Calculated properties

Within r²SCAN+rVV10, Co on Al's site in Al4Sb3As [P-43m] (an ordered alloy) is found to have a Bader charge of the Co atom (defect charge 0) of 0.32 e and a Bader charge of the Co atom (defect charge -1) of 0.39 e.